crystal & symmetry & case & functional & remark & result \\
\hline
Cs₂ZrClBr₅ & I4mm & - & r²SCAN & - & C33 17.72 GPa; C44 7.78 GPa; polycrystalline Poisson's ratio ν (Hill average) 0.267; polycrystalline longitudinal sound velocity 2.215 km/s; polycrystalline shear wave velocity 1.249 km/s; ΘD (elastic) 125.1 K \\
CS₂ & P4₂/mnm & - & r2SCAN+D3(BJ) & - & C33 8.51 GPa; C44 3.49 GPa \\
Zr₅Au₃ & P4/mmm & - & r²SCAN & - & C33 155.5 GPa; C44 55.50 GPa; polycrystalline Poisson's ratio ν (Hill average) 0.364; polycrystalline longitudinal sound velocity 4.173 km/s; polycrystalline shear wave velocity 1.928 km/s; ΘD (elastic) 235.2 K \\
Bi3O4Cl & P4/mmm & on the lattice of Bi3O4Br & GGA-PBEsol & - & C33 66.65 GPa; C44 9.12 GPa; polycrystalline Poisson's ratio ν (Hill average) 0.313 \\
ScSb₂O₄Cl & P4/mmm & using the LuSb₂O₄Cl cell parameters & r²SCAN & - & C33 85.38 GPa; C44 22.74 GPa; polycrystalline Poisson's ratio ν (Hill average) 0.253; polycrystalline longitudinal sound velocity 5.025 km/s; polycrystalline shear wave velocity 2.890 km/s; ΘD (elastic) 384.8 K \\
La₂Rh₄PtBi₃ & P4̄m2 & - & r²SCAN & - & C33 143.0 GPa; C44 28.97 GPa; polycrystalline Poisson's ratio ν (Hill average) 0.386; polycrystalline longitudinal sound velocity 3.601 km/s; polycrystalline shear wave velocity 1.551 km/s; ΘD (elastic) 185.7 K \\
Sr₂TeCl₂ & R3̄m & - & HSE06+D3 & - & C33 17.15 GPa; C44 4.48 GPa; polycrystalline Poisson's ratio ν (Hill average) 0.283 \\
Rb₂CuAuC₄ & P4/mmm & - & BEEF-vdW & - & C33 291.5 GPa; C44 1.53 GPa; polycrystalline Poisson's ratio ν (Hill average) 0.292 \\
Rb2CdTiO4 & I-4 & - & HSE & - & C33 40.63 GPa; C44 22.62 GPa; polycrystalline Poisson's ratio ν (Hill average) 0.355; polycrystalline longitudinal sound velocity 3.894 km/s; polycrystalline shear wave velocity 1.847 km/s; ΘD (elastic) 231.9 K \\
LuZr₈ & P6/mmm & - & GGA-PBEsol & - & C33 202.5 GPa; C44 37.69 GPa; polycrystalline Poisson's ratio ν (Hill average) 0.273; polycrystalline longitudinal sound velocity 4.700 km/s; polycrystalline shear wave velocity 2.626 km/s; ΘD (elastic) 307.8 K \\
FeIr2Ga3 & P4/mmm & - & GGA-PBEsol & - & C33 359.3 GPa; C44 99.95 GPa; polycrystalline Poisson's ratio ν (Hill average) 0.312; polycrystalline longitudinal sound velocity 5.133 km/s; polycrystalline shear wave velocity 2.681 km/s; ΘD (elastic) 379.8 K \\
ZrPd₅Ga & P4/mmm & - & HSE & - & C33 217.2 GPa; C44 78.80 GPa; polycrystalline Poisson's ratio ν (Hill average) 0.325; polycrystalline longitudinal sound velocity 4.933 km/s; polycrystalline shear wave velocity 2.511 km/s; ΘD (elastic) 332.1 K \\
La₄InGaN₂ & P6̄m2 & using the Sc₄InGaN₂ cell parameters & GGA-PBEsol & - & C33 348.1 GPa; C44 36.33 GPa; polycrystalline Poisson's ratio ν (Hill average) 0.457; polycrystalline longitudinal sound velocity 4.749 km/s; polycrystalline shear wave velocity 1.330 km/s; ΘD (elastic) 179.0 K \\
AgInSTe & R3m & - & HSE & - & C33 71.63 GPa; C44 11.24 GPa; polycrystalline Poisson's ratio ν (Hill average) 0.405; polycrystalline longitudinal sound velocity 3.303 km/s; polycrystalline shear wave velocity 1.322 km/s; ΘD (elastic) 144.2 K \\
CaTiH₄ & R3̄m & using the SrTiH₄ cell parameters & HISS & - & C33 128.9 GPa; C44 55.64 GPa; polycrystalline Poisson's ratio ν (Hill average) 0.141; polycrystalline longitudinal sound velocity 6.966 km/s; polycrystalline shear wave velocity 4.505 km/s; ΘD (elastic) 672.6 K \\
K2CdTiO4 & I-4 & - & HSE & doubtful: it relaxed to a cell whose proportions differ from the given one's by over 8% & C33 42.45 GPa; C44 26.68 GPa; polycrystalline Poisson's ratio ν (Hill average) 0.357; polycrystalline longitudinal sound velocity 4.400 km/s; polycrystalline shear wave velocity 2.077 km/s; ΘD (elastic) 266.4 K \\
Cd₂Zn₂STe₃ & R3m & using the Mg₂Zn₂STe₃ cell parameters & HSE & - & C33 96.51 GPa; C44 16.63 GPa; polycrystalline Poisson's ratio ν (Hill average) 0.347; polycrystalline longitudinal sound velocity 3.689 km/s; polycrystalline shear wave velocity 1.787 km/s; ΘD (elastic) 195.2 K \\
Sc₄InSnC₂ & P6̄m2 & - & GGA-PBEsol & - & C33 184.5 GPa; C44 52.69 GPa; polycrystalline Poisson's ratio ν (Hill average) 0.236; polycrystalline longitudinal sound velocity 5.901 km/s; polycrystalline shear wave velocity 3.470 km/s; ΘD (elastic) 437.7 K \\
Mo₈Ni & I4/mmm & - & GGA-PBEsol & - & C33 409.2 GPa; C44 86.48 GPa; polycrystalline Poisson's ratio ν (Hill average) 0.354; polycrystalline longitudinal sound velocity 6.106 km/s; polycrystalline shear wave velocity 2.903 km/s; ΘD (elastic) 395.4 K \\
ZrS₂ & P6₃mc & - & HSE06+D3(BJ) & - & C33 52.83 GPa; C44 10.78 GPa; polycrystalline Poisson's ratio ν (Hill average) 0.248 \\
LaHgGa & P6₃/mmc & - & GGA-PBEsol & - & C33 62.74 GPa; C44 40.10 GPa; polycrystalline Poisson's ratio ν (Hill average) 0.274; polycrystalline longitudinal sound velocity 3.491 km/s; polycrystalline shear wave velocity 1.948 km/s; ΘD (elastic) 222.6 K \\
BaCaMo2O8 & I-4 & - & GGA-PBEsol & - & C33 96.09 GPa; C44 25.20 GPa; median optical transition energy E_med 7.523 eV; polycrystalline Poisson's ratio ν (Hill average) 0.326; polycrystalline longitudinal sound velocity 4.760 km/s; polycrystalline shear wave velocity 2.420 km/s \\
VSSe & P6₃mc & - & r2SCAN+rVV10 & not the ground state; doubtful & C33 47.42 GPa; C44 11.76 GPa; polycrystalline Poisson's ratio ν (Hill average) 0.231 \\
Hf₂NiAl₃ & R3̄m & - & LDA & - & C33 288.9 GPa; C44 90.03 GPa; polycrystalline Poisson's ratio ν (Hill average) 0.240; polycrystalline longitudinal sound velocity 5.601 km/s; polycrystalline shear wave velocity 3.277 km/s; ΘD (elastic) 435.3 K \\